When cristobalite-type boron arsenate is calculated with r²SCAN, the maximum longitudinal piezoelectric coefficient e33* is 0.36 C/m², the effective d33 along the optimum direction is 3.4 pC/N, the largest piezoelectric shear constant d is 11.7 pC/N, the hydrostatic piezoelectric strain coefficient (magnitude) is 0.0 pC/N, the maximum g33 over all directions is 67.2 mV m/N and the maximum piezoelectric coupling k² for the thickness mode is 1.9 %.